DFT results

Compound	Symmetry	Case	Method	Result
V4C3	C2/m	-	r2SCAN-L	ΔHf -0.5 eV atom⁻¹
Y2Pt3AuAl2	P3m1	-	PET-OMat-S (machine-learned potential)	elastic stiffness constant C44 48.72 GPa; Hill-averaged Poisson ratio 0.327; polycrystalline P-wave velocity 4.083 km/s; transverse elastic wave velocity in the polycrystal 2.068 km/s; elastic Debye temperature θD 257.4 K
InB3As2Sb2	P-4m2	-	r2SCAN+SOC	calculated VBM–CBM gap 0.0 eV
VRh2Ir	Ama2	-	vdW-DF-cx	DOS within ~0.2 eV of EF 0.552 states/eV per atom
Cu2MoBr6	R-3	-1.2% biaxial strain in the (0001) plane	rVV10	minimum optical phonon frequency ω_min at the Γ point (imaginary modes negative) 41.94 cm^-1
Sc2GaP	Cmcm	+0.5% biaxial strain in the (001) plane	DFT-PBEsol	minimum optical phonon frequency ω_min at the Γ point (imaginary modes negative) 78.56 cm^-1
HfZr3O	Pm-3m	-	HISS	calculated VBM–CBM gap 0.0 eV
InGa2P2As	I-4m2	+1.2% biaxial strain in the (001) plane	BEEF-vdW	strain-induced change in total energy 2.042 meV per atom; mean in-plane normal stress in the tension-positive convention 1.189 GPa